{"formula": "Ga4 Mg3 Pt2", "sg": "C2/m", "xc": "DFT (PBEsol)", "volume [Å³/atom]": 16.6}
{"formula": "Ru1 Ta2", "sg": "C2/m", "xc": "PET-OMat-S (machine-learned potential)", "volume [Å³/atom]": 16.8}